{"formula": "Ga4Al4AsSb7", "sg": "Cm", "case": "Mg substituting for Al (site 4 of 4), 1 in 12", "xc": "DFT (PBEsol)", "substitution energy [eV]": 0.2}
{"formula": "La6Sb2AsTe3", "sg": "P-1, no. 2", "case": "substitutional K on the La site (K_La) (next to 2 As, 1 Sb and 3 Te), sublattice concentration 1/18", "xc": "PET-MAD-S 1.6 (machine-learned potential)", "substitution energy [eV]": 1.0}
{"formula": "Pt2SSe", "sg": "P-4m2, no. 115", "case": "substitutional O on the S site (O_S), sublattice concentration 1/8", "xc": "DFT (r2SCAN)", "substitution energy [eV]": 0.9}
{"formula": "MgIn7", "sg": "Fm-3m", "case": "Cd substituting for Mg, 1 in 4", "xc": "PET-OMAD-S (machine-learned potential)", "substitution energy [eV]": 0.3}
{"formula": "Sn2Ge7Si7", "sg": "Pm, no. 6", "case": "substitutional As on the Sn site (As_Sn) (next to 3 Ge and 1 Si), sublattice concentration 1/4", "xc": "r2SCAN+SOC", "substitution energy [eV]": 0.1}
{"formula": "ZnBeS2", "sg": "I-42d, no. 122", "case": "substitutional Cu on the Zn site (Cu_Zn), sublattice concentration 1/8", "xc": "MS-B86bl", "remark": "doubtful: it includes the strain energy of another functional's geometry", "substitution energy [eV]": 1.9}
{"formula": "ZrLaGe", "sg": "I4/mmm, no. 139", "case": "substitutional Bi on the Ge site (Bi_Ge), sublattice concentration 1/10", "xc": "DFT (r2SCAN)", "substitution energy [eV]": 0.1}
{"formula": "Ti3Te", "sg": "P1, no. 1", "case": "substitutional Se on the Te site (Se_Te), sublattice concentration 1/8", "xc": "DFT (PBEsol)", "remark": "doubtful: it relaxed to a cell whose proportions differ from the given one's by over 8%", "substitution energy [eV]": -1.0}
{"formula": "Ga4BP5", "sg": "I-4m2, no. 119", "case": "substitutional Ge on the P site (Ge_P) (site 2 of 3), sublattice concentration 1/25", "xc": "DFT (PBEsol)", "substitution energy [eV]": 1.3}
{"formula": "In5P2Sb3", "sg": "Cm, no. 8", "case": "substitutional Pb on the In site (Pb_In) (site 3 of 5), sublattice concentration 1/15", "xc": "optPBE-vdW", "substitution energy [eV]": 0.9}
{"formula": "cubic BaFeO3", "sg": "Pm-3m", "case": "Mn substituting for Fe, 1 in 7", "xc": "DFT (r2SCAN)", "remark": "doubtful: the cells may differ in a second way, such as a distortion that only some of them made, so their differences needn't come from the stated change", "substitution energy [eV]": -1.6}
{"formula": "1T-TiS2", "case": "substitutional Zr on the Ti site (Zr_Ti), sublattice concentration 1/9", "xc": "hybrid DFT (HSE06)", "remark": "doubtful: it includes the strain energy of another functional's geometry", "substitution energy [eV]": -0.6}
{"formula": "As2Se3", "sg": "C2/m, no. 12", "case": "substitutional Te on the As site (Te_As) (6-fold site), sublattice concentration 1/12", "xc": "hybrid DFT (HSE06)", "remark": "doubtful: it includes the strain energy of another functional's geometry", "substitution energy [eV]": 1.2}
{"formula": "ScPdNiGa", "sg": "F-43m", "case": "Hf substituting for Sc, 1 in 8", "xc": "PET-OMAD-S (machine-learned potential)", "substitution energy [eV]": 0.3}
{"formula": "BiTaO4", "sg": "P-1", "case": "Nb substituting for Ta (site 1 of 2), 1 in 4", "xc": "SevenNet-l3i5 (machine-learned potential)", "substitution energy [eV]": 1.2}
{"formula": "A15 Mo3Si", "sg": "Pm-3n", "case": "In substituting for Si, 1 in 8", "xc": "hybrid DFT (HSE06)", "remark": "doubtful: it includes the strain energy of another functional's geometry", "substitution energy [eV]": 2.2}
{"formula": "SiO2", "sg": "C2/m, no. 12", "case": "substitutional Ga on the Si site (Ga_Si) (site 2 of 3), sublattice concentration 1/12", "xc": "MACE-MPA-0 (machine-learned potential)", "substitution energy [eV]": 4.4}
{"formula": "AlGa2N2P", "sg": "P63mc, no. 186", "case": "substitutional Sb on the P site (Sb_P), sublattice concentration 1/6", "xc": "rMS-RPBEl", "remark": "doubtful: it includes the strain energy of another functional's geometry", "substitution energy [eV]": 2.5}
{"formula": "Ca2Pd9Bi", "sg": "P4/mmm", "case": "Pt substituting for Pd (site 1 of 4), 1 in 18", "xc": "DFT (r2SCAN)", "substitution energy [eV]": 0.2}
{"formula": "SnGe3S2Te2", "sg": "Pm", "case": "Sb substituting for Ge (next to 1 S), 1 in 12", "xc": "MS-PBEl", "remark": "doubtful: it includes the strain energy of another functional's geometry", "substitution energy [eV]": 0.6}
{"formula": "Co4LaB", "sg": "P6/mmm, no. 191", "case": "substitutional Sr on the La site (Sr_La) (20-fold site), sublattice concentration 1/6", "xc": "DFT (r2SCAN)", "substitution energy [eV]": 0.8}
{"formula": "IrCa2B", "sg": "R3m, no. 160", "case": "substitutional Ga on the B site (Ga_B), sublattice concentration 1/13", "xc": "DFT (PBEsol)", "remark": "doubtful", "substitution energy [eV]": -0.6}
{"formula": "Mn2CoGe", "sg": "F-43m", "case": "Ga substituting for Co, 1 in 8", "xc": "MACE-MPA-0 (machine-learned potential)", "substitution energy [eV]": 1.4}
{"formula": "Al3P2As", "sg": "Cmc21", "case": "Cd substituting for Al (site 2 of 3), 1 in 36", "xc": "PET-MAD-S 1.6 (machine-learned potential)", "substitution energy [eV]": 1.6}